aluminum nitride (AlN), complex formed by a carbon-for-nitrogen substitution and a zirconium-for-aluminum substitution (CN–ZrAl), charge -1, spin 1/2, about Cs symmetry, nucleus: Zr with 4 N at 2.09 to 2.78 Å and 1 C at 2.14 Å, part of the defect and with the most spin by r2SCAN on HSE06 geometries → local spin population from Voronoi analysis 0.454 electrons
diamond cubic Si [Fd-3m], Sn on Si's site next to interstitial Cr, charge +1, spin 5/2, about C2v symmetry, nucleus: Si with 4 Si at 2.33 to 2.42 Å and 1 Cr at 2.48 Å, 2.48 Å from the atom with the most spin, mean of 2 alike by HSE06 → local spin population from Voronoi analysis 0.091 electrons, integrated s spin density inside the atomic PAW sphere -0.004 electrons, p contribution to the site's PAW-sphere spin magnetisation 0.017 electrons, d-orbital spin population in the atom's PAW sphere 0.009 electrons
monoclinic hafnium oxide, complex formed by a zirconium-for-hafnium substitution and the oxygen vacancy (ZrHf–VO), charge -1, spin 1/2, on the O site with 4 Hf at a mean 2.20 Å, about C1 symmetry, nucleus: Hf with 6 O at 2.02 to 2.28 Å, 3.28 Å from the atom with the most spin by HSE06 → local spin population from Voronoi analysis 0.062 electrons, p contribution to the site's PAW-sphere spin magnetisation 0.001 electrons, d-orbital spin population in the atom's PAW sphere 0.044 electrons
rutile SnO2 [P42/mnm], Rh on Sn's site, charge +1, spin 1, about D2h symmetry, nucleus: Sn with 6 O at 2.05 to 2.13 Å, 3.73 Å from the atom with the most spin, mean of 4 alike by DD-PBE0 on HSE06 geometries → local spin population from Voronoi analysis -0.001 electrons
gallium phosphide (GaP), complex formed by the phosphorus vacancy and the hydrogen interstitial (V_{P}–H_{i}), charge -1, spin 1/2, about Cs symmetry, nucleus: P with 4 Ga at 2.35 to 2.40 Å, 2.4 Å from the atom with the most spin by r2SCAN on HSE06 geometries → local spin population from Voronoi analysis 0.075 electrons
alpha-quartz SiO2 [P3221], Ir on Si's site, charge -1, spin 1, about C2 symmetry, nucleus: Si with 4 O at 1.60 to 1.62 Å, 3.03 Å from the atom with the most spin, mean of 2 alike by PBEsol on HSE06 geometries → local spin population from Voronoi analysis 0.005 electrons
4H-silicon carbide [P6_3mc, hexagonal], complex formed by a vanadium-for-silicon substitution and the silicon vacancy, 4H polytype, charge -1, spin 1, on the hexagonal site of Si and the quasi-cubic site of Si, about Cs symmetry, nucleus: V with 4 C at 1.77 to 2.01 Å, part of the defect, 3.1 Å from the atom with the most spin by PBEsol on HSE06 geometries → local spin population from Voronoi analysis -0.018 electrons
α-alumina, complex formed by a carbon-for-oxygen substitution and a zinc-for-aluminum substitution (CO–ZnAl), charge 0, spin 1/2, about C1 symmetry, nucleus: Al with 5 O at 1.80 to 2.03 Å and 1 C at 2.00 Å, 2.0 Å from the atom with the most spin by PBEsol on HSE06 geometries (remark: this charge is never the stable one) → local spin population from Voronoi analysis 0.025 electrons
HZO (HfZrO4) [Pc, monoclinic], complex formed by a gallium-for-hafnium substitution and a scandium-for-hafnium substitution (GaHf–ScHf), polar orthorhombic phase, Hf and Zr in alternate (001) planes, charge -1, spin 1/2, about C1 symmetry, nucleus: Hf with 7 O at 2.03 to 2.31 Å, 4.7 Å from the atom with the most spin by PBEsol on HSE06 geometries (remark: this charge is never the stable one) → local spin population from Voronoi analysis 0.001 electrons
rutile TiO2 [P42/mnm], Ru on Ti's site, charge +3, spin 1/2, about Cs symmetry, nucleus: Ti with 6 O at 1.84 to 2.11 Å, 3.09 Å from the atom with the most spin, mean of 2 alike by DD-PBE0 on HSE06 geometries → local spin population from Voronoi analysis 0.013 electrons
β-silicon nitride [P6_3/m, hexagonal], complex formed by a hafnium-for-silicon substitution and a hafnium-for-silicon substitution (HfSi–HfSi), charge -1, spin 1/2, about C1 symmetry, nucleus: Hf with 5 N at 1.98 to 2.79 Å, part of the defect and with the most spin, mean of 2 alike by PBEsol on HSE06 geometries → local spin population from Voronoi analysis 0.266 electrons
zinc-blende SiGe, cadmium-for-silicon substitution (CdSi), an ordered alloy, charge 0, spin 1, about C3v symmetry, nucleus: Si with 4 Ge at 2.38 to 2.41 Å, 2.38 Å from the atom with the most spin, mean of 6 alike by PBEsol on HSE06 geometries (remark: the ground state is unsure; probably depends on the cell's size) → local spin population from Voronoi analysis 0.032 electrons
tetragonal hafnium silicate (HfSiO4) [I4_1/amd, tetragonal], vanadium-for-hafnium substitution, charge 0, spin 1/2, about D2d symmetry, nucleus: O with 1 Si at 1.63 Å and 2 Hf at 2.12 to 2.26 Å, 4.33 Å from the atom with the most spin, mean of 8 alike by r2SCAN on HSE06 geometries → local spin population from Voronoi analysis 0.000 electrons
cubic carbon (C) [Fd-3m, cubic], complex formed by substitutional sulfur and a carbon interstitial (S_{C}–C_{i}), charge +1, spin 1/2, about C1 symmetry, nucleus: C with 3 C at 1.33 to 1.44 Å, part of the defect and with the most spin by r2SCAN on HSE06 geometries → local spin population from Voronoi analysis 0.660 electrons
sinoite (disilicon dinitride oxide), complex formed by an aluminum-for-silicon substitution and a boron-for-silicon substitution (AlSi–BSi), charge -1, spin 1/2, about C1 symmetry, nucleus: Si with 1 O at 1.62 Å and 3 N at 1.70 to 1.77 Å, 1.77 Å from the atom with the most spin by r2SCAN on HSE06 geometries → local spin population from Voronoi analysis 0.001 electrons
monoclinic zirconia [P2_1/c, monoclinic], complex formed by a lanthanum-for-zirconium substitution and a tantalum-for-zirconium substitution (LaZr–TaZr), charge -1, spin 1/2, about C1 symmetry, nucleus: O with 3 Zr at 2.09 to 2.36 Å, 1 Ta at 2.23 Å and 1 O at 2.39 Å, 2.23 Å from the atom with the most spin by r2SCAN on HSE06 geometries → local spin population from Voronoi analysis 0.033 electrons
C-type yttrium oxide, complex formed by a hafnium-for-yttrium substitution and a nitrogen-for-oxygen substitution (HfY–NO), charge +1, spin 1/2, on the Y site with 6 O at a mean 2.28 Å, about C1 symmetry, nucleus: Y with 5 O at 2.21 to 2.31 Å and 1 N at 2.50 Å, 2.5 Å from the atom with the most spin by HSE06 → local spin population from Voronoi analysis 0.031 electrons, integrated s spin density inside the atomic PAW sphere 0.002 electrons, p contribution to the site's PAW-sphere spin magnetisation 0.028 electrons, d-orbital spin population in the atom's PAW sphere 0.022 electrons, f-electron spin density integrated over the atomic PAW sphere 0.007 electrons
gallium nitride (GaN), complex formed by a beryllium-for-gallium substitution and the fluorine interstitial (Be_{Ga}–F_{i}), charge -1, spin 1/2, about Cs symmetry, nucleus: F with 1 Be at 1.54 Å, part of the defect, 2.05 Å from the atom with the most spin by HSE06 → local spin population from Voronoi analysis 0.102 electrons, integrated s spin density inside the atomic PAW sphere 0.006 electrons, p contribution to the site's PAW-sphere spin magnetisation 0.092 electrons